Ti3Ir4In (P4/mmm), Hg_{In}, 1 of 4 replaced | DFT-HSE06 | density of states within about 0.4 eV of the Fermi level 0.369 states/eV per atom
monoclinic Ba2TiO4, Ga_{Ti}, 1 of 4 replaced | DFT-PBEsol | net spin moment of the cell 1 μB | largest spin moment on one atom 0.499 μB
Mn3IrRhSe8 (Cm) | DFT-PBEsol (remark: not the ground state) | magnetic moment 0.84 μB per atom
InGaSSe (Pmn21) | DFT-PBEsol | electron effective mass 0.21 electron masses
rock-salt TaC (Fm-3m), Cu substituting for Ta, 1 in 16 | DFT-PBEsol | density of states within about 0.4 eV of the Fermi level 0.333 states/eV per atom
CdBr2, two-dimensional crystal | DFT-HSE06 | lattice constant a 4.033 Å | height between the outermost atoms 3.095 Å
Ta15W (Pm-3m), Zr_{Ta} (site 1 of 4), 1 of 30 replaced | DFT-PBEsol | density of states within about 0.4 eV of the Fermi level 1.240 states/eV per atom
GeSi2 (I41/amd) | DFT-PBEsol | volume 20.8 Å³ per atom
MnFeGe (Pmmn) | DFT-HSE06 | computed band gap 0.00 eV
Ag5PdAl9 (R3) | DFT-r2SCAN | formation energy -0.11 eV per atom
Zr2N2Te(11-20) surface (P63/mmc), 3.7 Å slab | DFT-HSE06 (remark: doubtful: it includes the strain energy of another functional's geometry) | surface energy 0.98 J/m²
ramsdellite TiO2, Ag_{Ti}, 1 of 8 replaced | mTASK | net spin moment of the cell 1 μB | largest spin moment on one atom 0.456 μB
BaAuSn(11-20) surface (P63/mmc), 7.0 Å slab | DFT-HSE06 | computed band gap 0.00 eV
YSc3Pd8Cu4 (Immm) | SevenNet-l3i5 (machine-learned potential) | transverse speed of sound in a polycrystal 2.035 km/s | elastic Debye temperature 270.6 K
CuAg3Ge2S6 (P1) | DFT-r2SCAN | formation energy -0.31 eV per atom
Ti3Co2Cu(110) surface (P4/mmm), 6.3 Å slab | EAM (force field) | surface energy 1.67 J/m²
LiScPtGe (F-43m), Ga_{Ge}, 1 of 8 replaced | DFT-r2SCAN | lattice constant a 6.263 Å | mean distance from the doped site to its 8 nearest neighbours 2.706 Å | change in volume per atom 0.287 %
Mo4Pd5Pt3 (C2) | AM05 (remark: doubtful: it includes the strain energy of another functional's geometry) | energy of mixing from MoPt2 and MoPd2 in the Immm structure -16.64 meV/atom
KMnCl3(010) surface (P21/m), 7.8 Å slab | HISS (remark: not the ground state; doubtful: it includes the strain energy of another functional's geometry) | surface energy 0.12 J/m²
Ag3Al5 (P2/m), V_{Al}[0] (next to 5 Ag and 7 Al), Ag-rich case, periodic cell with 32 atoms | DFT-r2SCAN | formation energy 0.79 eV
Ba2TmCu3O6(101) surface (P4/mmm), 7.3 Å slab | DFT-PBEsol | work function 3.32 eV
HfNbSn2S8, Hf_{Sn}[0] (site 1 of 2) in a sheet, 36-atom supercell | DFT-r2SCAN | density of states within about 0.4 eV of the Fermi level 0.268 states/eV per atom
TiFeSi (Pnma), (010) surface, 9.7 Å film | DFT-PBEsol | mean distance to the nearest neighbour 2.335 Å | distance between the film's outermost nuclei 8.004 Å | shortest distance between two atoms 2.203 Å
TaNbN (P-3m1), H_{i}[0], 24-atom supercell | DFT (LDA) | density of states within about 0.4 eV of the Fermi level 0.429 states/eV per atom